[HSE06 on r2SCAN geometries] substitutionally Cl-doped MgZnO2 (Pmc21, 3.12% of O sites, 1.3×10²¹ cm⁻³), ordered alloy, periodic array of neutral dopants, site beside 2 Mg and 2 Zn, at the undoped r2SCAN lattice, site symmetry m, no spin-orbit coupling (remark: not checked against measurements): calculated band gap Eg of the undoped host = 3.844 eV
[LAK on r2SCAN geometries] Zn-doped GaSb (F-43m, 5.5×10²⁰ cm⁻³, 3.12% of Ga sites substituted), periodic impurity array (q = 0), undoped r2SCAN+rVV10 latt. params., w/o SOC (remark: not checked against measurements): calculated band gap Eg of the undoped host = 0.762 eV
[r2SCAN] InGaZnO4:I (R3m, 2.78% substitution on the O site, [I] = 1.4×10²¹ cm⁻³), Ga and Zn in separate layers, periodic neutral dopants, site beside 1 Ga and 3 Zn, undoped r2SCAN lattice, no SOC (remark: not checked against measurements): calculated band gap Eg of the undoped host = 1.749 eV
[TASK on r2SCAN geometries] Si3Ge (P-4m2) with O on 6.25% of the Ge sites (7.5×10²⁰ cm⁻³), ordered alloy, periodic array of neutral dopants, at the undoped r2SCAN lattice, site symmetry mm2, no spin-orbit coupling (remark: not checked against measurements): calculated band gap Eg of the undoped host = 0.756 eV, calculated gap between occupied and unoccupied bands of the doped supercell at the sampled k-points = 0.421 eV
[HSE06 on r2SCAN geometries] bulk SiGe (F-43m) in which Mn substitutes for 6.25% of the Ge (N_Mn = 1.5×10²¹ cm⁻³), chemically ordered alloy, periodic neutral impurities, r2SCAN lattice of the undoped host, spin-orbit coupling neglected (remark: not checked against measurements): calculated band gap Eg of the undoped host = 1.091 eV
[LAK on r2SCAN geometries] In2O3 (cubic, Ia-3) with a substitutional Mo content of 9.5×10²⁰/cm³ (3.12% of In lattice sites), periodically repeated neutral dopants, site with 6 O neighbors and point symmetry -3, r2SCAN lattice constants of the pristine host, no SOC (remark: not checked against measurements): calculated band gap Eg of the undoped host = 1.913 eV
[HSE06 on r2SCAN geometries] beryllium-doped germanium (Fd-3m) with a substitutional dopant concentration of 6.8×10²⁰ cm⁻³ (1.56 at.%), periodic charge-neutral doping, pristine r2SCAN lattice constants, SOC not included, using the L-valley conduction band edge (remark: not checked against measurements; the band edge that is followed isn't the host's outermost in this method): calculated band gap Eg of the undoped host = 0.734 eV
[TASK on r2SCAN geometries] ZnSe (F-43m) with Sb on 6.25% of the Se sites (1.4×10²¹ cm⁻³), periodic array of neutral dopants, at the undoped r2SCAN lattice, no spin-orbit coupling (remark: not checked against measurements): calculated band gap Eg of the undoped host = 2.808 eV
[HSE06 on r2SCAN geometries] 4H-SiC (P63mc) doped with 7.6×10²⁰ cm⁻³ Mg (1.56% of the C sublattice), dopants neutral and periodically repeated, site with 4 Si nearest neighbours (hexagonal), cell held at the undoped r2SCAN lattice, Wyckoff site symmetry m, SOC off (remark: not checked against measurements): calculated band gap Eg of the undoped host = 3.136 eV
[TASK on r2SCAN geometries] B-doped InAs (F-43m, 2.8×10²⁰ cm⁻³, 1.56% of In sites substituted), periodic impurity array (q = 0), undoped r2SCAN+rVV10 latt. params., w/o SOC (remark: not checked against measurements): calculated band gap Eg of the undoped host = 0.655 eV, calculated gap between occupied and unoccupied bands of the doped supercell at the sampled k-points = 0.571 eV
[r2SCAN] Si-doped BP (F-43m, 6.7×10²⁰ cm⁻³, 1.56% of B sites substituted), periodic neutral impurities, r2SCAN lattice of the undoped host, spin-orbit coupling neglected (remark: not checked against measurements): calculated band gap Eg of the undoped host = 1.411 eV
[TASK on r2SCAN geometries] bulk GaP (F-43m) in which Ge substitutes for 6.25% of the P (N_Ge = 1.5×10²¹ cm⁻³), periodic neutral impurities, r2SCAN lattice of the undoped host, spin-orbit coupling neglected (remark: not checked against measurements): calculated band gap Eg of the undoped host = 2.369 eV
[TASK on r2SCAN geometries] anatase TiO2 (I41/amd) with Si on 1.56% of the Ti sites (4.6×10²⁰ cm⁻³), periodic array of neutral dopants, at the undoped r2SCAN lattice, no spin-orbit coupling (remark: not checked against measurements): calculated band gap Eg of the undoped host = 2.993 eV